Computed values

formula & space group & functional & remark & CBM effective mass [m_e] \\
\hline
SSc$_{2}$SeTe & Cm & r2SCAN+rVV10 & doubtful & 0.53 \\